First-principles data

formula & system & method & remark & min. E_f over sites (charge state 0) [eV] \\
\hline
missing oxygen atom in a low-density amorphous InGaZnO4 network of 4.75 g/cm³ & 168-atom supercell, sample 8, EF at the CBM, referenced to ½O2 & HSE06 (relaxed in HSE06) & a learned potential made the glass; not checked against measurements & 2.49 \\